Within EAM (force field), CuAg7 [No. 65] is found to have a cell volume per atom of 16.5 A^3/atom. SnZrHf4N8 [No. 38] was studied in HSE06, where its cell volume per atom equals 11.9 A^3/atom. Sr4CrMoO8 [Cmmm] was studied in r²SCAN, where its cell volume per atom equals 13.6 A^3/atom. Within SG4, Sn3Au2 [No. 194] is found to have a cell volume per atom of 23.7 A^3/atom. Ga2Pu [No. 227] was studied in PET-OMat-S (machine-learned potential), where its cell volume per atom equals 19.4 A^3/atom. Within SG4, Sb2Ge2O7 [No. 12] is found to have a cell volume per atom of 13.3 A^3/atom. AgSrBa2 [No. 62] was studied in r²SCAN, where its cell volume per atom equals 47.9 A^3/atom. Pd6MgLiSr6 [No. 12] was studied in HSE06, where its cell volume per atom equals 26.2 A^3/atom. AlInSc2N4 [No. 123] was studied in r²SCAN, where its cell volume per atom equals 11.1 A^3/atom. PtSnHfSe6 [No. 8] was studied in MACE-MPA-0+D3(BJ) (machine-learned potential), where its cell volume per atom equals 23.6 A^3/atom. Within r²SCAN, Y6P2SbAs3 [No. 8] is found to have a cell volume per atom of 24.9 A^3/atom. Within PET-OMAD-S (machine-learned potential), Zr7HfTi [No. 187] is found to have a cell volume per atom of 21.4 A^3/atom.